Calculated properties

Ba3RhAu intermetallic [P21/m] | r2SCAN | unscreened Drude plasma energy 2.08 eV | minimum principal-axis bare plasma energy ħω_p,min 1.52 eV | first (lowest) plasmon energy 8.02 eV | percentage of solar radiation absorbed by an opaque slab 54 % | visible transmittance T_vis at a film thickness of 10 nm 37 % | hyperbolic bandwidth 0.00 eV
MgTiNiIr intermetallic [F-43m] | r2SCAN | unscreened Drude plasma energy 4.43 eV | first (lowest) plasmon energy 15.07 eV | percentage of solar radiation absorbed by an opaque slab 45 % | visible transmittance T_vis at a film thickness of 10 nm 27 % | mean interband ε″ (800–2500 nm) 32